{"compound": "an extra Ru atom in hydrogenated amorphous silicon carbide (SiC:H) with 42% H", "system": "charge +1, Fermi level at mid-gap, mean over cells' lowest sites", "method": "HSE06 on r2SCAN geometries", "remark": "not checked against measurements; the glass is a bond-switching model", "solution energy referenced to the isolated Ru atom [eV]": -3.10}
{"compound": "bare Cu(111) slab", "system": "reaction PhCOOH → C7H5O2* + H* (by O-H scission; PhCOOH = benzoic acid), 0.88 nm² cell", "method": "rev-vdW-DF2//r2SCAN+rVV10", "remark": "r2SCAN+rVV10 missed its lab check on barriers", "ΔE‡ (from the adsorbed state) [eV]": 0.80, "ΔETS (vs. separated reactants) [eV]": 0.13}